[MACE-MPA-0 (machine-learned potential)] trigonal CrCuSeTe in P3m1: formation energy per atom = -0.17 eV atom⁻¹
[DFT-PBEsol] Pb3Ge5 in Pmm2: formation energy per atom = 0.25 eV atom⁻¹
[DFT-PBEsol] orthorhombic InGaNSb in Pmn2_1: formation energy per atom = -0.10 eV atom⁻¹
[PET-OMAD-S (machine-learned potential)] K2InBiI6 in Fm-3m: formation energy per atom = -0.93 eV atom⁻¹
[DFT-PBEsol] Au2InSn2Sb in P-4m2: formation energy per atom = -0.13 eV atom⁻¹
[MACE-MPA-0 (machine-learned potential)] tetragonal LaTiO2Se in P4/mmm: formation energy per atom = -2.41 eV atom⁻¹
[PBE+U] cubic Cd2Ni2OF6 in Fd-3m: formation energy per atom = -2.24 eV atom⁻¹
[rev-vdW-DF2] orthorhombic Ti2WAl5 in Pmm2 (remark: doubtful: it includes the strain energy of another functional's geometry): formation energy per atom = -0.27 eV atom⁻¹
[DFT-PBE] orthorhombic PtCo7Si4 in Pmm2 (remark: doubtful: it includes the strain energy of another functional's geometry): formation energy per atom = -0.34 eV atom⁻¹
[DFT-PBE] rhombohedral MgCuGaAl3O8 in R3m (remark: doubtful: it includes the strain energy of another functional's geometry): formation energy per atom = -2.47 eV atom⁻¹
[DFT-PBE] tetragonal TaVRu2 in P4/mmm: formation energy per atom = -0.27 eV atom⁻¹
[MACE-MPA-0 (machine-learned potential)] rhombohedral NiZn in R-3m, relaxed from the CuPt structure type: formation energy per atom = -0.14 eV atom⁻¹
[DFT-PBE] β-SnF2 in P2_12_12_1: formation energy per atom = -2.26 eV atom⁻¹; vs experiment: SnF2 (monoclinic, C2/c): formation enthalpy = -649 kJ/mol
[optB88-vdW] hexagonal MoReSe4 in P-6m2 (remark: doubtful: it includes the strain energy of another functional's geometry): formation energy per atom = -0.35 eV atom⁻¹
[DFT-PBE] Y2InGaO6 in P-6m2: formation energy per atom = -2.60 eV atom⁻¹
[DFT-PBEsol] K2Ag2GeSe4 in Fddd (remark: doubtful: it includes the strain energy of another functional's geometry): formation energy per atom = -0.59 eV atom⁻¹
[DFT-PBE] rhombohedral Nb2Co3Ag in R-3m: formation energy per atom = 0.18 eV atom⁻¹
[PBE+U] cubic Ni4TiSiO8 in F-43m: formation energy per atom = -2.16 eV atom⁻¹
[rVV10] orthorhombic Ga2AlBP4 in Pmm2: formation energy per atom = 0.13 eV atom⁻¹
[SevenNet-l3i5 (machine-learned potential)] Ca2In3As3 in P4mm: formation energy per atom = -0.43 eV atom⁻¹
[TPSS] rhombohedral TaNb3S8 in R3m (remark: doubtful: it includes the strain energy of another functional's geometry): formation energy per atom = -1.01 eV atom⁻¹
[DFT-PBEsol] orthorhombic MnCoF2Cl2 in Cmmm: formation energy per atom = -1.44 eV atom⁻¹
[MACE-MPA-0 (machine-learned potential)] trigonal In2GaN3 in P3m1: formation energy per atom = -0.10 eV atom⁻¹
[SevenNet-0 (machine-learned potential)] trigonal SnWS3Se in P3m1 (remark: doubtful: it includes the strain energy of another functional's geometry): formation energy per atom = -0.41 eV atom⁻¹
[DFT-PBE] ZrMoCN in P-3m1: formation energy per atom = -0.46 eV atom⁻¹
[PET-OMat-S (machine-learned potential)] rhombohedral TiSi4C5 in R3m: formation energy per atom = -0.18 eV atom⁻¹
[PBE+D3(BJ)] monoclinic As4O3S3 in C2: formation energy per atom = -0.62 eV atom⁻¹
[DFT (LDA)] monoclinic SnPbSi in Cm: formation energy per atom = 0.19 eV atom⁻¹
[MACE-MPA-0 (machine-learned potential)] monoclinic HfTi2O6 in C2: formation energy per atom = -3.27 eV atom⁻¹
[DFT-PBEsol] tetragonal Pd2GeSi in P4mm: formation energy per atom = -0.51 eV atom⁻¹
[DFT-PBEsol] hexagonal Au2AlSn in P-6m2: formation energy per atom = -0.26 eV atom⁻¹
[DFT-PBE] orthorhombic In4P3As in Amm2 (remark: doubtful: it includes the strain energy of another functional's geometry): formation energy per atom = -0.24 eV atom⁻¹